## reconstructed clean β-Si3N4(0001), one impact of a neutral 25 eV Br atom, along the normal, targeting a point 0.1 Å from the highest Si, on a line 0.10 Å from Si 0.6 Å below the top and 1.66 Å from N at the top, slab at 0 K
r²SCAN molecular dynamics results
remark: not checked against measurements; one trajectory, not a mean
relaxed depth of the retained Br below the topmost host atom (negative if above): -1.1 angstrom
broken-bond count in the slab among the atoms that remain, after relaxation: 2
number of new bonds in the slab between the atoms that remain, after relaxing: 1